With LDA, we obtain for TaTi₃Si₄ (space group Pmmm, orthorhombic) (ε_biax = -1.2% in the (100) plane) a longest Ta bond length in the first coordination shell of 2.823 Å and a perpendicular strain ε⊥ along the (100) normal of 1.251 %.
Calculations on Ta₃Nb₂C₅ (space group C2/m, monoclinic) (ε_biax = -1% in the (001) plane) with PBEsol yield a longest Ta bond length in the first coordination shell of 2.228 Å and a perpendicular strain ε⊥ along the (001) normal of 0.568 %.
With PBE, we obtain for TaVO₅ (space group Pmn2₁, orthorhombic) (ε_biax = +3% in the (100) plane) a longest Ta bond length in the first coordination shell of 2.291 Å and a perpendicular strain ε⊥ along the (100) normal of -2.250 %.
Calculations on Ta₂NbN₃ (space group Imm2, orthorhombic) with r2SCAN yield a longest Ta bond length in the first coordination shell of 2.169 Å.
Calculations on chromium tantalate (CrTaO₄) (space group Cmmm, orthorhombic) with PBE yield a longest Ta bond length in the first coordination shell of 2.012 Å.
Calculations on TaNb4CN4 (space group Amm2) with r2SCAN yield a longest Ta bond length in the first coordination shell of 2.229 Å.
With PBE, we obtain for ZrTa2N3 (space group C2/m) (-0.75% uniaxial strain along [001]) a longest Ta bond length in the first coordination shell of 2.257 Å and a ⟨ε⊥⟩ of 0.237 %.
With r2SCAN, we obtain for TaWN2 (space group Cm) (-1.6% biaxial strain in the (001) plane) a longest Ta bond length in the first coordination shell of 2.072 Å and a perpendicular strain ε⊥ along the (001) normal of 1.222 %.
With PBE+D3(BJ), we obtain for Ta₂WMoSe₈ (space group Pmm2, orthorhombic) (ε_biax = +2.4% in the (010) plane) a longest Ta bond length in the first coordination shell of 2.605 Å and a perpendicular strain ε⊥ along the (010) normal of -1.001 %.
With LDA, we obtain for tantalum pentoxide (Ta₂O₅) (space group Pbam, orthorhombic) (ε_biax = -1.2% in the (010) plane) a longest Ta bond length in the first coordination shell of 2.022 Å and a perpendicular strain ε⊥ along the (010) normal of 0.650 %.
Calculations on TaNi₃Cu₃Ga (space group Pmmm, orthorhombic) (at a pressure of 4 GPa) with PBEsol yield a longest Ta bond length in the first coordination shell of 2.646 Å and a ΔV/V0 of -1.941 %.
With PBEsol, we obtain for TaNb₂VO₁₀ (space group Pm, monoclinic) (under uniaxial strain of -0.5% in the [100] direction) a longest Ta bond length in the first coordination shell of 2.176 Å and a ⟨ε⊥⟩ of 0.091 %.